Calculations on amorphous (In<sub>2</sub>O<sub>3</sub>)<sub>0.429</sub>(ZnO)<sub>0.571</sub> with r2SCAN+rVV10 (remark: a learned potential made the glass) yield a mass per unit volume of 6.43 g/cm³.

With r2SCAN+rVV10, we obtain for amorphous As<sub>43</sub>Se<sub>17</sub>S<sub>40</sub> (remark: a learned potential made the glass) an average Born effective charge of As of 1.76 e, an average Born effective charge of S of -1.40 e and an average Born effective charge of Se of -1.15 e.

Calculations on amorphous Hf54La24Al11Ti11 oxide with r2SCAN+rVV10 (remark: a learned potential made the glass) yield an electronic dielectric constant ε<sub>el</sub> of 4.22 and a static dielectric constant of 20.6.

With HSE06, we obtain for aluminum-site carbon in amorphous Zr<sub>18.18</sub>Al<sub>18.18</sub>O<sub>63.64</sub> (at.%) (average over sites) (remark: this method failed its lab check; a learned potential made the glass) a donor level (+/0) above E<sub>v</sub> of 4.54 eV, a donor level (+/0) below E<sub>c</sub> of 0.74 eV, an acceptor level (0/-) above E<sub>v</sub> of 3.13 eV, an acceptor level (0/-) below E<sub>c</sub> of 2.14 eV, a transition level (+/-) above E<sub>v</sub> of 3.83 eV and a transition level (+/-) below E<sub>c</sub> of 1.44 eV.

With r2SCAN+rVV10, we obtain for amorphous Si56Mg35K9 oxide (remark: a learned potential made the glass) a density (d) of 2.513 g/cm³, a tensile modulus of 69.309 GPa, an average coordination number of the cations of 4.542, an average bond length of 1.955 angstrom and a ΔE<sub>f</sub> of -2.936 eV atom⁻¹.

With HSE06, we obtain for Ta on Al's site in amorphous Al2O3 (mean over sites) (remark: this method failed its lab check; a learned potential made the glass) an Anderson effective correlation energy U for the +1 charge state of 0.85 eV and an Anderson effective correlation energy U for the 0 charge state of 0.75 eV.

Calculations on amorphous (SiO<sub>2</sub>)<sub>0.56</sub>(CaO)<sub>0.44</sub> with r2SCAN+rVV10 (remark: a learned potential made the glass) yield an electronic dielectric constant ε<sub>el</sub> of 2.56 and a static dielectric constant of 7.91.

With r2SCAN with HSE06's shift, we obtain for amorphous Ge22Te62Se16 (remark: a learned potential made the glass) a refractive index (1550 nm) of 4.137.

Calculations on amorphous (Al<sub>2</sub>O<sub>3</sub>)<sub>0.488</sub>(SiO<sub>2</sub>)<sub>0.374</sub>(Ta<sub>2</sub>O<sub>5</sub>)<sub>0.138</sub> with r2SCAN+rVV10 (remark: a learned potential made the glass) yield a minimum thermal conductivity at 300 K (Cahill-Pohl model) of 1.1 W/(m K), a high-temperature limit of the Cahill-Pohl minimum thermal conductivity of 1.3 W/(m K), a v<sub>L</sub> of 5.88 km/s and a shear wave velocity of 3.34 km/s.

With r2SCAN+rVV10, we obtain for amorphous Ge<sub>18</sub>Te<sub>82</sub> (remark: a learned potential made the glass; its conductivities tend to be high) a minimum thermal conductivity at 300 K (Cahill-Pohl model) of 0.23 W/(m K), a high-temperature limit of the Cahill-Pohl minimum thermal conductivity of 0.24 W/(m K), a v<sub>L</sub> of 2.19 km/s and a shear wave velocity of 1.20 km/s.

Calculations on amorphous (SiO<sub>2</sub>)<sub>0.74</sub>(TeO<sub>2</sub>)<sub>0.26</sub> with r2SCAN+rVV10 (remark: a learned potential made the glass; this method failed its lab check; its conductivities tend to be low) yield a thermal conductivity (Allen-Feldman, 300 K) of 0.726 W/(m K) and a 300 K thermal diffusivity of 0.399 mm²/s.

With r2SCAN+rVV10, we obtain for amorphous Sc50Y50 oxide (remark: a learned potential made the glass) a harmonic c<sub>V</sub> at 100 K of 0.208 J/g·K, a harmonic c<sub>V</sub> at 150 K of 0.333 J/g·K, a harmonic c<sub>V</sub> at 200 K of 0.426 J/g·K, a harmonic c<sub>V</sub> at 250 K of 0.492 J/g·K, a harmonic c<sub>V</sub> at 300 K of 0.538 J/g·K and a harmonic c<sub>V</sub> at 400 K of 0.593 J/g·K.